Computed values

formula, theory, result
"P hopping along Si²⁺-O-Si³⁺ at a Si(001)/SiO2 interface, model B (across 24: Si-O-Si 152°)", HSE06 hybrid DFT, formation energy with the atom's chemical potential taken in crystalline Si 3.09 eV; reaction energy of the hop 0.120 eV; diffusion barrier 0.81 eV
oxygen on a monolayer of Ru on Pd(111) at +0.8% strain, the mean of r²SCAN and BEEF-vdW, O adsorption energy at 1/4 ML coverage -3.35 eV; energy of surface–subsurface layer interchange in the presence of chemisorbed O 0.47 eV per atom
"N migrating along C-O-Si⁴⁺ (C substituting for Si⁴⁺) in amorphous SiO2 (model A, across 2, Si-O-Si bond angle 123°)", "r²SCAN (VASP, on a learned potential's structure, repeats: 2x2x1)", formation energy with the atom's chemical potential taken in crystalline Si 1.89 eV
Σ7(123) grain boundary in Mo with O at interstitial site 1, "r²SCAN (VASP, on a learned potential's structure, cutoff ev: 450, mesh ang: 32, semicore: True)", average segregation energy per defect -2.65 eV